DFT results

compound; symmetry; system; functional; remark; A_iso(⁶⁹Ga) [MHz]; b(⁶⁹Ga) (axial hf term, A∥ = a + 2b) [MHz]
β-Ga2O3; C2/m; Al on Ga's site next to Ca on Ga's site, charge +1, spin 1, on the Ga site with 6 O at a mean 2.00 Å and the Ga site with 6 O at a mean 2.00 Å, about C1 symmetry, nucleus: Ga with 4 O at 1.80 to 1.92 Å, 3.86 Å from the atom with the most spin; DD-PBE0 on HSE06 geometries; the isotropic part lacks core polarization; -36.3; 0.96
wurtzite GaN; -; interstitial Rh, charge +1, spin 1, about C3v symmetry, nucleus: Ga with 4 N at 1.94 to 1.96 Å, 3.95 Å from the atom with the most spin, mean of 3 alike; DD-PBE0 on HSE06 geometries; the isotropic part lacks core polarization; 23.4; 2.36
zinc-blende GaAs; F-43m; Be on Ga's site next to a vacancy of As, charge -1, spin 1/2, about Cs symmetry, nucleus: Ga with 4 As at 2.45 to 2.46 Å, 4.14 Å from the atom with the most spin; DFT-HSE06; "this charge is never the stable one; the isotropic part lacks core polarization"; 124; 5.70
zinc-blende GaP; F-43m; vacant P site neighboring a Si atom occupying a Ga lattice site, charge -1, spin 1/2, about C1 symmetry, nucleus: Ga with 3 P at 2.40 to 2.55 Å and 1 Ga at 2.69 Å, 3.45 Å from the atom with the most spin; r²SCAN on HSE06 geometries; "a lower, rearranged state exists; the isotropic part lacks core polarization; in a test radical the isotropic part was over 25% off the all-electron value"; 225; 7.50